Simulation summary

Ag2TaNbO6 (11-20) (space group R-3) (10.9 Å slab) was studied in GGA-PBEsol, where its mean NN distance equals 1.959 angstrom, its slab thickness between the outermost nuclei equals 10.39 angstrom and its shortest interatomic distance equals 1.824 angstrom.